Calculated properties

dissociation of adsorbed SiH3CH3 to adsorbed CH3 and SiH3 on Si-terminated TiSi(210) (lattice constants b < c < a)
functional: rev-vdW-DF2
remark: not checked against measurements
reaction energy for separately adsorbed reactants and products: 0.37 eV

uncovered amorphous InGaZnO4 surface, etch step (*F)2(*O)2(*OH)GaF → the surface without it + GaF3(g) (GaF3 leaving; once the site has reacted with 3 HF), lateral cell area of 1.16 nm²
functional: ωB97M-V//r2SCAN+rVV10
remark: not checked against measurements; one patch of a glass that a learned potential made; other bonds change too
energy change of reaction through to fully separated products: 3.46 eV

decomposition of chemisorbed or physisorbed IrF5 to surface-bound IrF4 and F on Al/Ir-terminated IrAl(110)
functional: rev-vdW-DF2
remark: this method puts whole depositions too far uphill
reaction energy for separately adsorbed reactants and products: -1.20 eV

the reaction SiBrCl3* → SiBrCl2* + Cl* on Si-terminated Mo3Si(110)
functional: optB88-vdW//rev-vdW-DF2
remark: not checked against measurements; an adsorbed state has a lower form, perhaps behind a barrier
reaction energy for separately adsorbed reactants and products: -1.26 eV

otherwise clean silicon (001)-(2×1) surface, reaction In(CH3)2* → InCH3* + CH3* (decomposition of an adsorbed fragment; the group's CH3 moves to a surface Si atom that is three or more bonds from its site, and its In atom bonds to a surface Si atom that is two bonds from its site) at the two atoms of one dimer (Si-In(CH3)2 and Si-CH3), 2.36 nm² slab cell
functional: RPBE//r2SCAN+rVV10
remark: not checked against measurements; the path was followed in a higher electronic state; the surface rearranged as it relaxed
energy change of the reaction: -1.26 eV

amorphous Al2O3 with 7.2×10¹⁴ OH/cm², reaction [C6H4N3]* + MoO2Cl2 → Cl* + [C6H4N3]MoO2Cl at a full inhibitor layer of benzotriazole (bound by benzotriazole + OH* → C6H4N3* + H2O; 3.6 per nm²), less one molecule per cell,, lateral cell area: 1.11 nm²
functional: ωB97M-V//r2SCAN+rVV10
remark: not checked against measurements; one patch of a glass that a learned potential made; the slab has a lower form
E(adsorbed products) − E(separated reactants): -0.17 eV
net reaction energy with reactants and products at infinite separation: 0.83 eV

CCHO* + O* → CCO* + OH* on Mo(111)
functional: RPBE//rev-vdW-DF2
remark: not checked against measurements
reaction energy for separately adsorbed reactants and products: 0.10 eV

SiN:H (Si-rich, amorphous, H content 13 at.%, model Si52N56H16), reaction Si-N + NH3 → Si-NH2 + H-N of one molecule with one Si-N bond, at one 1.75 Å bond picked for a low transition state, with the attacked Si bonded to 3 N and 1 Si, and the leaving N to 1 H and 2 Si at angles of 109° and 123° to the bond
functional: PBE0-D3(BJ) on r2SCAN+rVV10 geometries
remark: the same calculation in r2SCAN+rVV10 missed its lab check on reaction energies; the glass is a bond-switching model; the attacked bond doesn't fully break
reaction energy relative to the gas-phase molecule and the pristine glass (negative = exothermic): -0.49 eV